Simulation summary

cyclo[CH(SiH)CHCHCHCH] adsorbed on Si-terminated C49-TiSi2(021) (axes a < c < b) by rev-vdW-DF2 => shortest bond from adsorbate Si to surface Si 2.36 Å, shortest adsorbate-to-substrate Si–Ti bond distance 2.81 Å, shortest adsorbate-to-substrate C–Si bond distance 1.98 Å, internal Si-H bond length of the adsorbate 1.50 Å, internal Si-C bond length of the adsorbate 1.92 Å, longest C–C bond in the adsorbed species 1.56 Å
surface-bound SiBrCH3 on (10-11)-oriented hexagonal MoSi2 with silicon termination by rev-vdW-DF2 (remark: some starts fell apart, so it may be short-lived) => shortest bond from adsorbate Si to surface Si 2.42 Å, shortest adsorbate-to-substrate Si–Mo bond distance 2.51 Å, internal C-H bond length of the adsorbate 1.10 Å, internal C-Si bond length of the adsorbate 1.88 Å, internal Si-Br bond length of the adsorbate 2.30 Å